DFT results

Calculations on O vacancy with added S near the amorphous ZrO₂/amorphous Al₂O₃ interface (0.1 Å into the amorphous Al2O3 from interface 1) with HISS (remark: one site in one model; includes a wider rearrangement of the stack; a lower structure may be missing; the passivant doesn't stay bonded at the defect; an unsure charge correction; not checked against measurements) yield an energy gain on capture of a free S atom (positive if bound), Fermi level at the a-ZrO₂ valence band maximum of 11.74 eV.
With HISS, we obtain for an N vacancy with added S near the interface of Si₃N₄ on the polar faces of GaN (1.2 Å into the amorphous Si3N4 from interface 1, the Ga face, (0001), of GaN against Si3N4) (remark: one site in one model; not checked against measurements) a S binding energy at fixed charge state q = +1 (free-atom reference, positive = bound) of 5.69 eV, a binding energy relative to an isolated S atom (positive if bound) with the Fermi level at the valence band maximum of GaN of 3.18 eV, an E_b vs. free S atom (E_F = E_v + E_g/2 in GaN, > 0 if bound) of 5.69 eV and an energy cost of removing the bound S as a free atom with E_F at the conduction band edge of GaN of 4.08 eV.